Simulation summary

Calculations on V_Zr⁰ (site 3 of 3) in zirconium niobium nitride Zr3Nb4N7 in #8 (42-site supercell) with DFT (PBEsol) yield a density of states within about 0.4 eV of the Fermi level of 0.308 states/eV per atom.
Calculations on the (110) surface plane of Mg-Y-Au compound MgY2Au in #123 (slab thickness = 12.9 Å) with HISS+SOC (remark: doubtful: it includes the strain energy of another functional's geometry) yield a surface energy of 1.10 J/m².
With OFR2, we obtain for silver thioaluminate(100) in #33 (slab thickness = 9.9 Å) an electron affinity of 3.92 eV.
With rev-vdW-DF2, we obtain for MgRh4Ge6 in I-42m a density of states within about 0.4 eV of the Fermi level of 0.241 states/eV per atom.
Calculations on Li_i⁰ in Li2SrAsH in #63 (40 atoms per supercell, pure elements as reference) with DFT-LDA (remark: doubtful: it includes the strain energy of another functional's geometry) yield a formation energy of 1.30 eV.
With r2SCAN meta-GGA, we obtain for the Y-Ni-Ga compound YNi2Ga in #194 a lattice constant a of 4.110 Å, a lattice constant c of 8.914 Å, a density of 7.031 g/cm³, a mean distance to the nearest neighbour of 2.508 Å and a shortest distance between two atoms of 2.428 Å.
With HSE12, we obtain for a thin (001)-oriented layer of indium(I) tetraiodoindate(III) (≈11 Å thick, I → Br substitution at the outermost I sites) an ionization energy of 6.67 eV.
Calculations on Zr_Mo in vanadyl molybdate in #85 (1-in-4 replacement) with DFT (PBEsol) yield a density of states within about 0.4 eV of the Fermi level of 0.214 states/eV per atom, a net spin moment of the cell of 0.000 μB and a largest spin moment on one atom of 0.000 μB.
Calculations on the tantalum chromium aluminum carbide TaCrAlC in #186 with DFT (PBEsol) yield a density of states within about 0.2 eV of the Fermi level of 0.557 states/eV per atom, a shear modulus (Hill average) of 132.6 GPa, a Young's modulus (Hill average) of 324.7 GPa, an elastic constant C11 of 362.5 GPa, an elastic constant C12 of 97.13 GPa and an elastic constant C13 of 130.3 GPa.
Calculations on Zr5C4N(010) in #71 (slab thickness = 7.0 Å) with r2SCAN meta-GGA yield a density of states within about 0.2 eV of the Fermi level of 0.199 states/eV per atom.
With SG4, we obtain for a neutral B interstitial in MoSi in P4/nmm (32-atom cell, Mo-rich) (remark: doubtful: it includes the strain energy of another functional's geometry) a formation energy of 0.89 eV.
With DFT (PBEsol), we obtain for a neutral Ti vacancy in Ti4MoSi3 in Cmmm (32-atom cell) a density of states within about 0.4 eV of the Fermi level of 0.731 states/eV per atom.
With r2SCAN meta-GGA, we obtain for Sr2ZnAsSb in Cmc21 a hole mass (harmonic mean over directions) of 0.215 m_e.
With r2SCAN meta-GGA, we obtain for the (101) surface plane of europium ruthenium arsenide EuRu2As2 in #139 (slab thickness = 11.6 Å) (remark: doubtful: it includes the strain energy of another functional's geometry) a surface energy of 1.44 J/m².
Calculations on Al3In2P3Sb2 in #44 with PET-OMat-S (machine-learned potential) yield a shear modulus (Hill average) of 32.36 GPa, a Young's modulus (Hill average) of 81.93 GPa, a highest zone-centre vibration of the computed cell of 417.8 cm⁻¹, an energy of mixing from In5P3Sb2 and Al5P3Sb2 in the Imm2 structure of 7.885 meV/atom, a Poisson's ratio (Hill average) of 0.266 and a Vickers hardness (empirical estimate) of 4.887 GPa.
Calculations on GaVO4 in C2/m with DFT (PBEsol) (remark: without LO-TO splitting) yield a highest zone-center phonon of 942 cm⁻¹.
With r2SCAN meta-GGA, we obtain for Cu7Au in P-6m2 a formation energy of 0.01 eV per atom.
With DFT (PBEsol), we obtain for the Pt-Hg-Cu compound PtHg4Cu3 in #47 a density of states within about 0.4 eV of the Fermi level of 0.294 states/eV per atom.
Calculations on the (11-20) surface plane of calcium mercury iodide CaHgI2 in #166 (slab thickness = 6.6 Å) with r2SCAN+SOC (remark: doubtful: it includes the strain energy of another functional's geometry) yield a surface energy of 0.20 J/m².
Calculations on the (101) surface plane of Ca-Sc-Zn compound CaSc4Zn5 in #123 (slab thickness = 9.9 Å) with DFT (PBEsol) yield a work function of 3.48 eV.
Calculations on Sr_Y⁰ in Sr-Y-Pb compound SrYPb6 in #225 (32-site supercell) with r2SCAN meta-GGA yield a mean outward shift of the defect site's first shell of neighbours of 0.078 Å and a largest shift of a host atom of 0.078 Å.
Calculations on the (11-20) surface plane of Ba-Pd-Ag-Zn compound BaPdAgZn in #160 (slab thickness = 9.0 Å) with r2SCAN meta-GGA yield a mean distance to the nearest neighbour of 2.751 Å, a distance between the film's outermost nuclei of 7.211 Å and a shortest distance between two atoms of 2.519 Å.
With DFT (PBEsol), we obtain for SrAu2SnSe3S in P1 (remark: doubtful: the cell and its end members may not have kept one structure) an energy of mixing from SrAu2SnSe4 and SrAu2SnS4 in the I222 structure of 1.323 meV/atom.
Calculations on the (001) surface plane of zirconium oxide Zr2O in #136 (slab thickness = 9.8 Å) with r2SCAN+D3(BJ)-ATM yield a work function of 3.31 eV.